Task: estimate the hybrid DFT (HSE06) result for a substitutional bromine impurity at the oxygen site (Br_O) in HZO (HfZrO₄) (space group P2₁, #4) (ordered alloy, 2a site coordinated by 2 Zr, 1 Hf and 1 O at an average distance of 2.21 Å) (remark: the carriers may be the host's own; this method missed its lab check on levels).
Answer: ZPL (h⁺ capture at q = 0) 5.00 eV, relaxation energy for hole capture in charge state 0 0.76 eV, average phonon energy for hole capture in charge state 0 70 meV, lower-bound Huang-Rhys factor for capture of a hole by the defect with charge 0 10.9, classical energy barrier for hole capture by multiphonon emission at charge 0 5.93 eV and PL peak position for radiative hole capture by the 0 charge state 4.24 eV